Computed values

1. tetragonal Ba2O6ScTa (space group P4/mmm, tetragonal): LAK volume 14.4 Å³ per atom
2. orthorhombic AuSe3SrY (space group Cmcm, orthorhombic): PBEsol volume 24.4 Å³ per atom